Simulation summary

crystal	symmetry	system	functional	remark	result
aqueous Al-O scission with H₂O₂ as the etching species (no O-O cleavage, AlF₂(H₂O)-OAl(OH)₂(H₂O) cluster for Al₂O₃)	-	plus 3 explicit H2O, etchant conc. 1 M, route beginning with attachment of the incoming group to the metal	ωB97M-V/SMD//B3LYP-D4	this method missed its lab check; the change with temperature is unreliable; the metal has fewer neighbors than in many solids, so may react far more easily than its film; the metal may hold too few waters; ωB97M-V's barriers on metals are below measured ones; forms with a further bridge, which can be much lower, were left out	Δ‡G at 80 °C (greatest increase from the reactants or any preceding local minimum) 61.2 kJ mol⁻¹; lg(k/s⁻¹) per bond from Eyring theory at 80 °C and c(etchant) = 1 mol/L 3.8
transition state of the gas-phase abstraction Cu(P(CH3)3)(acac) + O → Cu(P(CH2)(CH3)2)(acac) + OH	-	triplet path; acac: acetylacetonate	ωB97X-D3(BJ)	-	magnitude of the imaginary wavenumber 1948 cm^-1; r_Cu–O (extra reactant–reactant bond) 1.89 angstrom; MBO of the extra Cu–O bond between the two reactants 0.75; r_C–O (extra reactant–reactant bond) 2.42 angstrom; MBO of the extra C–O bond between the two reactants 0.13; Σq_Hirshfeld (atoms of reactant 1) 0.40 e
aqueous-phase reaction between HF and Si(OH)₂(OSiH₃)(CH₂CH₂CH₂NH₂) forming SiF(OH)₂(CH₂CH₂CH₂NH₂) and SiH₃(OH)	-	in pure water, 1 M undissociated molecules, continuum solvation only	PBE0-D3(BJ)/SMD//B3LYP-D4	checked against only a few measurements; the continuum hydrates HF too weakly	free-energy change ΔG from reactants to products at 25 °C -32.6 kJ mol⁻¹
tungsten interstitial in amorphous GeSe	-	total charge +3, EF halfway between the band edges, sample mean over cells with the metal at each cell's lowest-energy site	r2SCAN	not checked against measurements; a learned potential made the glass	solution energy relative to bulk W 1.91 eV; solution energy relative to an isolated W atom -6.01 eV
vanadium nitride	P-6m2	Au-for-N substitution, rich limits set by the pure elements or spontaneous vacancies, ignoring other compounds	r2SCAN	not checked against measurements	defect formation energy of dissolved Au, V-rich chemical potentials, bulk Au reference 9.17 eV; defect formation energy of dissolved Au, N-rich chemical potentials, bulk Au reference 11.88 eV
gaseous RhH3	-	-	ωB97X-D3(BJ)	-	net dipole moment 2.83 D
Ge(111) with one H on every top Ge atom after H→Br exchange of 4.8 per nm²	-	periodic surface cell, 1.25 nm² in area	r2SCAN+rVV10	this method missed its lab check on level shifts	shift of the vacuum level from the unmodified surface, relative to the potential deep in the slab 1.13 eV
an O vacancy near the interface of amorphous Al2O3 on β-Ga2O3(-201)	-	1.0 Å into the amorphous Al2O3 from interface 2, total charge 0, reaction: the O vacancy + H2 → 2 H on its cations	r2SCAN + harmonic transition-state theory	one path at one site in one model; only H's modes are counted, with one too many at the saddle; no tunnelling; not checked against measurements	kH/kD for the forward reaction at 125 °C 2.6; kH/kD for the forward reaction at 400 °C 1.9; kinetic isotope effect on the reverse rate constant, kH/kD, at 125 °C 1.7; kinetic isotope effect on the reverse rate constant, kH/kD, at 400 °C 1.3